Computed values

monoclinic Cs2Cd2SSe2 (#12) was studied in DFT-LDA, where its minimum optical phonon frequency ω_min at the Γ point (imaginary modes negative) equals 22.43 1/cm.
Within optB88-vdW, cubic Cu3SbS4 (#215) is found to have a minimum optical phonon frequency ω_min at the Γ point (imaginary modes negative) of 67.00 1/cm.
Within rVV10, rhombohedral Ge3Bi2Se2Te4 (#160) is found to have a minimum optical phonon frequency ω_min at the Γ point (imaginary modes negative) of 24.68 1/cm.
Within PET-OMat-S (machine-learned potential), tetragonal Cu2ZnPbTe4 (#121) (remark: metallic, and in good metals electrons carry most of the heat; the lattice part leaves out scattering by electrons, so may be too high) is found to have a minimum optical phonon frequency ω_min at the Γ point (imaginary modes negative) of 37.13 1/cm, a mean κ_lat (T = 300 K) of 4.103 W/(m K), a 300 K lattice thermal conductivity (LTC) transverse to the c axis of 4.347 W/(m K), a c-axis phonon thermal conductivity κ_ph at T = 300 K of 3.616 W/(m K) and an average κ_L at 300 K (isotopically pure) of 4.142 W/(m K).
Within r2SCAN meta-GGA, tetragonal MnFe2Co3 (#123) is found to have a minimum optical phonon frequency ω_min at the Γ point (imaginary modes negative) of 157.6 1/cm.
HgF (I4/mmm) was studied in r²SCAN+rVV10, where its minimum optical phonon frequency ω_min at the Γ point (imaginary modes negative) equals 44.44 1/cm.
tetragonal RhPdZnAl (#99) (at 12 GPa) was studied in HSE06 hybrid DFT, where its minimum optical phonon frequency ω_min at the Γ point (imaginary modes negative) equals 140.7 1/cm.
Within PET-OMAD-S (machine-learned potential), TiIr2Cu (P4/mmm) is found to have a minimum optical phonon frequency ω_min at the Γ point (imaginary modes negative) of 122.3 1/cm.
Within DFT (PBEsol), orthorhombic HfRhPtAu (#47) is found to have a minimum optical phonon frequency ω_min at the Γ point (imaginary modes negative) of 102.9 1/cm.
B2 TiCo (Pm-3m) (+4.5% shear strain between [001] and [110]) was studied in PET-OMat-S (machine-learned potential), where its minimum optical phonon frequency ω_min at the Γ point (imaginary modes negative) equals 206.7 1/cm.
Within PET-MAD-S 1.6 (machine-learned potential), HfVAl6 (P4/mmm) is found to have a minimum optical phonon frequency ω_min at the Γ point (imaginary modes negative) of 135.2 1/cm.
orthorhombic Sr3GeO (#74) was studied in HSE06 hybrid DFT, where its minimum optical phonon frequency ω_min at the Γ point (imaginary modes negative) equals 10.34 1/cm.